We ran RPBE//r²SCAN+rVV10 on germanium (111), monolayer hydrogen-terminated (one H per top Ge atom), after 0.8 H per nm² are replaced by chlorine (surface unit cell of 1.25 nm²) (remark: r2SCAN+rVV10 missed its lab check on level shifts) and found that its vacuum potential energy step change from the unmodified surface, relative to the deep-slab potential is 0.30 eV. When a Ni-on-Zr substitution (NiZr) in m-zirconium oxide (charge -1, spin 1/2, about C1 symmetry, nucleus: O with 1 Ni at 2.00 Å and 3 Zr at 2.18 to 2.30 Å, 2.0 Å from the atom with the most spin) is calculated with r²SCAN on HSE06 geometries (remark: in a test radical the isotropic part was over 25% off the all-electron value), the ¹⁷O isotropic hyperfine coupling constant is -2.66 MHz and the anisotropic ¹⁷O hyperfine coupling constant b (A∥ = a + 2b) is 4.80 MHz. We ran LAK on r²SCAN geometries on an O atom (bonded to 3 In and 1 Zn; 3.47 Å from the defect) at an O vacancy (charge +2; the missing O was bonded to 3 In and 1 Zn; nearest metals In at 2.2 Å, In at 2.4 Å, In at 2.4 Å, Zn at 2.9 Å and Ga at 3.5 Å) in non-crystalline In–Ga–Zn oxide with [In]:[Ga]:[Zn] = 2:1:1 (remark: such values missed their lab check; a learned potential made the glass; includes a lasting rearrangement of the glass; the sign means little, as η is near 1) and found that its ¹⁷O quadrupolar coupling constant C_Q is -2.21 MHz. When Si(CH$_{3}$)$_{2}$(CHCH$_{2}$)* dissociating to Si(CH$_{3}$)(CHCH$_{2}$)* + CH$_{3}$* on Al/Cu-terminated θ-CuAl$_{2}$ (101) is calculated with r²SCAN+rVV10//rev-vdW-DF2 (remark: not checked against measurements; the surface itself rearranges), the surface reaction energy ΔE, each adsorbate in its own cell is 0.26 eV. When an O atom (bonded to 2 Ga; 2.61 Å from the defect) at an O vacancy holding one H (charge +1; as H on metal; the missing O was bonded to 2 Ga and 1 Zn; nearest metals Ga at 1.7 Å, Ga at 2.2 Å, Zn at 2.7 Å, Ga at 2.9 Å and Ga at 3.5 Å) in non-crystalline In–Ga–Zn oxide with [In]:[Ga]:[Zn] = 1:4:1 is calculated with LAK on r²SCAN geometries (remark: such values missed their lab check; a learned potential made the glass; the sign means little, as η is near 1), the ¹⁷O quadrupolar coupling constant C_Q is 4.50 MHz. We ran harmonic transition-state theory on r²SCAN+rVV10//rev-vdW-DF2 on the reaction HCOOH* → CHOH* + O* on Rh(111) precovered with 1.9 (EtCp) per nm² (1.57 nm² cell) (remark: the same calculation in rev-vdW-DF2 missed its lab check on clean surfaces' barriers; any barrier to entering the layer is left out; the slab's lower magnetic state isn't used) and found that its log10(reaction probability per collision from the gas) at 300 °C, site blocking by the layer ignored is -5.3. We ran optB88-vdW//rev-vdW-DF2 on SiH3Cl adsorbed on Ni-terminated δ-Ni2Si(100) (axes b < a < c) precovered with 22.9 Ni per nm² (1.05 nm² surface supercell) (remark: the same calculation in rev-vdW-DF2 missed its lab check on clean surfaces; an adsorbed state may be short-lived; it may split as it lands) and found that its adsorption energy E$_{ads}$ (negative = bound) is -1.73 eV and its change in adsorption energy relative to the clean surface (positive = weaker binding) is -0.03 eV. We ran r²SCAN+rVV10 on the ligand transfer F* + Al(CH3)3 → CH3* + AlF(CH3)2, which hands CH3 to a top Hf atom (originally bonded to 5 F and 1 O) on amorphous HfO2 with 6.7 F per nm² (1.19 nm² cell) (remark: this method missed its lab check on barriers; a higher saddle may lie on the way; a lower path may exist; a more strongly bound state lies off this path; one patch of a glass that a learned potential made; the surface is metastable, as it has a lower form) and found that its overall barrier including desorption (largest rise from any state to a later one) is 1.67 eV. When gaseous AuF2 (name: gold difluoride) is calculated with binary-encounter-Bethe (BEB) theory on G0W0 levels//ωB97X-D3(BJ) (remark: not checked against measurements), the total electron-impact ionization cross section at 200 eV is 7.12 Å², the total electron-impact ionization cross section at 500 eV is 4.61 Å² and the total electron-impact ionization cross section at 1000 eV is 2.91 Å². When oxygen vacancy in amorphous In–Si–Zn–O (In:Si:Zn = 3:1:2) (averaged over 3 sites whose O site has 2 In and 1 Zn neighbours, Fermi energy at the CBM, μ taken from ½O$_{2}$) is calculated with HSE06 (remark: a learned potential made the glass; not checked against measurements), the energy required to form the defect in charge state +2 is 2.71 eV. When a surface O atom (bonded to Ga and In, and to Zr of the adsorbate; 0.5 Å below the adsorbate-free surface's top heavy atom) beside the adsorbed product of the step O-H* + O-Zr(C5H5)(NMe2)2* → (O)2Zr(C5H5)(NMe2)* + HNMe2 (earlier: ZrCp(NMe2)3 binds at O-H and loses NMe2 as HNMe2) on a-InGaZnO$_{4}$ functionalized with OH at 6.9 groups/nm² (adsorbate coverage of 0.86 per nm²) is calculated with r²SCAN on r²SCAN+rVV10 geometries (remark: one small patch, and a learned potential made the glass; the surface is metastable, as it has a lower form; the product may have lower forms), the ground-state Bader charge of O is -1.28 e and the final-state Bader charge of O, including the core-hole charge is -0.79 e. We ran RPBE on a defect pair of a N-site vacancy and an As-on-N substitution (VN–AsN) in theta-tantalum mononitride (space group P$\bar{6}$m2) (at the energy minimum of the migration path) (remark: a doubtful electronic state; not checked against measurements) and found that its local magnetic moment on the solute atom is 0.0 Bohr magnetons and its change in total magnetic moment due to the defect is 0.0 Bohr magnetons.